HfO2 (hafnium oxide) [Pca2_1, orthorhombic], complex formed by Si substituting for Hf and a missing O atom, charge +1, spin 1/2, on the O site with 4 Hf at a mean 2.18 Å, about C1 symmetry, nucleus: Hf with 6 O at 2.05 to 2.24 Å, 3.37 Å from the atom with the most spin; DFT-HSE06 (remark: hardly checked against measurements for such a metal; the electron may be partly the host's own; the orbital term is left out, and may be large; the isotropic part lacks core polarization); isotropic ¹⁷⁷Hf hyperfine coupling a: 21.9 MHz; axial ¹⁷⁷Hf hyperfine coupling b (A∥ = a + 2b): 7.30 MHz
ordered Hf0.5Zr0.5O2 [Pc, monoclinic], complex formed by La substituting for Hf and Mg substituting for Hf, polar orthorhombic phase, Hf and Zr in alternate (001) planes, charge 0, spin 1/2, about C1 symmetry, nucleus: Hf with 8 O at 2.04 to 2.58 Å, 2.58 Å from the atom with the most spin; PBEsol on HSE06 geometries (remark: a lower, rearranged state exists; the isotropic part lacks core polarization); isotropic ¹⁷⁷Hf hyperfine coupling a: -8.21 MHz; axial ¹⁷⁷Hf hyperfine coupling b (A∥ = a + 2b): -0.28 MHz
zircon-type HfSiO4, Co substituting for Hf, charge -1, spin 2, about C2v symmetry, nucleus: Hf with 8 O at 2.10 to 2.28 Å, 3.49 Å from the atom with the most spin, mean of 2 alike; PBEsol on HSE06 geometries (remark: hardly checked against measurements for such a metal; the isotropic part lacks core polarization); isotropic ¹⁷⁷Hf hyperfine coupling a: -1.13 MHz; axial ¹⁷⁷Hf hyperfine coupling b (A∥ = a + 2b): -0.10 MHz